First-principles data

We ran r2SCAN+rVV10 on C18H21O6P (P1, no. 1) and found that its C11 is 24.0 GPa, its C12 is 8.9 GPa, its C13 is 6.0 GPa, its C22 is 18.2 GPa, its C23 is 8.7 GPa and its C33 is 20.8 GPa.
We ran r²SCAN on Zn16Ti (Cmcm, no. 63) and found that its C44 is 37.1 GPa, its C55 is 50.6 GPa and its C66 is 39.6 GPa.
When BaCu2O3 (Cmmm) is calculated with r²SCAN, the C11 is 230 GPa, the C12 is 116 GPa, the C13 is 39.8 GPa, the C22 is 263 GPa, the C23 is 47.5 GPa and the C33 is 104 GPa.
When Nb4Ta5 (Fmmm, no. 69) is calculated with r²SCAN, the C11 is 257 GPa, the C12 is 153 GPa, the C13 is 164 GPa, the C22 is 272 GPa, the C23 is 151 GPa and the C33 is 257 GPa.
We ran r²SCAN on Ca4O3F2 (C2/m, no. 12) and found that its C44 is 35.0 GPa, its C55 is 32.4 GPa, its C66 is 55.6 GPa, its C15 is -8.8 GPa, its C25 is -4.9 GPa and its C35 is -3.7 GPa.
We ran r2SCAN+rVV10 on Cu2Cs2Sb2Se5 (P-1, no. 2) and found that its C24 is 1.4 GPa, its C25 is -0.3 GPa, its C26 is -0.3 GPa, its C34 is -2.2 GPa, its C35 is -6.1 GPa and its C36 is -0.1 GPa.
When AlRh7 (Fm-3m, no. 225) is calculated with r²SCAN, the C11 is 394 GPa, the C12 is 198 GPa and the C44 is 180 GPa.
When ScY2LaS6 (R3, no. 146) is calculated with r2SCAN+rVV10, the C11 is 112 GPa, the C12 is 66.9 GPa, the C13 is 52.3 GPa, the C33 is 91.5 GPa, the C44 is 29.7 GPa and the C14 is -2.8 GPa.
We ran r²SCAN on tetragonal NGW (I-4, no. 82) and found that its C11 is 150 GPa, its C12 is 66.2 GPa, its C13 is 46.5 GPa, its C33 is 131 GPa, its C44 is 28.8 GPa and its C66 is 41.6 GPa.
When C10H10O2 (P-1, no. 2) is calculated with r2SCAN+rVV10, the C44 is 4.7 GPa, the C55 is 14.0 GPa, the C66 is 4.3 GPa, the C14 is -4.0 GPa, the C15 is 0.8 GPa and the C16 is 0.1 GPa.
We ran r²SCAN on lithium rhodanide (Pnma, no. 62) and found that its C44 is 5.8 GPa, its C55 is 27.8 GPa and its C66 is 13.1 GPa.
We ran r²SCAN on Rb2CdCr2O8·2H2O (P-1, no. 2) and found that its C44 is 9.1 GPa, its C55 is 20.9 GPa, its C66 is 11.2 GPa, its C14 is 4.1 GPa, its C15 is 2.3 GPa and its C16 is -7.5 GPa.
When Zr6CN3 (R3, no. 146) is calculated with r²SCAN, the C11 is 345 GPa, the C12 is 140 GPa, the C13 is 114 GPa, the C33 is 369 GPa, the C44 is 112 GPa and the C14 is -4.1 GPa.
When Pt5RuTi2 (Pbam, no. 55) is calculated with r²SCAN, the C11 is 462 GPa, the C12 is 133 GPa, the C13 is 195 GPa, the C22 is 460 GPa, the C23 is 193 GPa and the C33 is 403 GPa.
We ran r²SCAN on CrGdOSe2 (C2/m, no. 12) and found that its C11 is 167 GPa, its C12 is 73.2 GPa, its C13 is 53.9 GPa, its C22 is 178 GPa, its C23 is 63.7 GPa and its C33 is 180 GPa.
We ran r²SCAN on Mg4Ba5Si4 (I4/m, no. 87) (remark: elastically unstable) and found that its C16 is 15.8 GPa.
When ZnCu2O4 (I4_1/a, no. 88) is calculated with r²SCAN, the C16 is -2.7 GPa.
We ran r²SCAN on Pd6ZnSb2 (P-62m) and found that its C11 is 206 GPa, its C12 is 126 GPa, its C13 is 138 GPa, its C33 is 129 GPa and its C44 is 56.5 GPa.
We ran r²SCAN on Zn4Ba3Ge2 (C2/m, no. 12) and found that its C11 is 68.3 GPa, its C12 is 21.5 GPa, its C13 is 26.2 GPa, its C22 is 83.2 GPa, its C23 is 23.1 GPa and its C33 is 68.5 GPa.
We ran r²SCAN on Y4C2SeS (P-6m2) and found that its C11 is 206 GPa, its C12 is 60.0 GPa, its C13 is 51.1 GPa, its C33 is 227 GPa and its C44 is 72.1 GPa.
When LaAlSe3 (C2/m) is calculated with r2SCAN+rVV10, the C44 is 32.5 GPa, the C55 is 39.5 GPa, the C66 is 22.3 GPa, the C15 is 13.4 GPa, the C25 is 3.4 GPa and the C35 is 13.4 GPa.
We ran r²SCAN on GaPtNb2 (P2_1/m, no. 11) and found that its C46 is 12.7 GPa.
When Zr6CI12 (R-3, no. 148) is calculated with r2SCAN+rVV10, the C15 is 0.7 GPa.
When InNaK2As2 (Ibam, no. 72) is calculated with r2SCAN+rVV10, the C11 is 45.5 GPa, the C12 is 16.8 GPa, the C13 is 11.1 GPa, the C22 is 43.6 GPa, the C23 is 17.4 GPa and the C33 is 49.4 GPa.